Crystal & Symmetry & System & Method & Substitution energy [eV] \\
\hline
monoclinic Sn$_2$GeSi & Pm, monoclinic & Bi atom occupying a Sn lattice site (site 4 of 6), 1 in 12 & r2SCAN+D3(BJ) & 0.8 \\